Calculated properties

With r2SCAN+rVV10, we obtain for KLiSi10O21 (P2/c) a cell volume per atom of 13.0 Å³/atom.
With r2SCAN meta-GGA, we obtain for Er2AgO4 (#64) (remark: 4f levels left out) a computed band gap of 0.37 eV.
Calculations on SnV2Br6 (#10) with r2SCAN meta-GGA yield a cell volume per atom of 30.7 Å³/atom.
Calculations on 1T-ZrTe2 (P-3m1) with r2SCAN+D4 yield a cell volume per atom of 31.5 Å³/atom.
With r2SCAN+rVV10, we obtain for Dy3CdO2(BH4)2Br4F (#143) a cell volume per atom of 14.5 Å³/atom.
Calculations on H in an interstitial position in YAl3C3 (#194) with the study of a defect (r2SCAN, against HSE06's band edges) yield a formation energy of the defect with the Fermi level at mid-gap, under growth conditions that favour it of 0.68 eV.
Calculations on Ba2Si2Te (I-42d) with r2SCAN+rVV10 yield a formation energy from the elements of -0.93 eV atom⁻¹.
Calculations on TiO(SeO4) (#85) with r2SCAN+U+rVV10 yield a rigidity modulus of 55 GPa and an E of 131 GPa.
With r2SCAN+U+rVV10, we obtain for PdV2F12 (#148) a computed smallest direct band-gap energy Eg,dir of 1.63 eV.
With r2SCAN meta-GGA, we obtain for Mg6ScZr5N12 (#10) a compression modulus of 186 GPa.
With r2SCANh, we obtain for Ag23InBAs7S32 (Cm) a computed band gap of 1.14 eV.
With r2SCAN+rVV10, we obtain for Os2GaAl3 (#5) a cell volume per atom of 13.8 Å³/atom.
With r2SCAN+rVV10, we obtain for NiTe3 (#164) a formation energy from the elements of -0.10 eV atom⁻¹.
Calculations on NaLi9Pt7As4 (#174) with r2SCAN+rVV10 yield a magnetic moment per atom of 0.00 μB per atom.
Calculations on MoAs2S (#2) with HSE06+D3 yield a D_calc of 6.09 g/cc and an E_hull (compound itself excluded from the hull) of 92 meV per atom.
Calculations on CaMg7O8 (#69) with HSE06 hybrid DFT yield a formation energy from the elements of -2.77 eV atom⁻¹.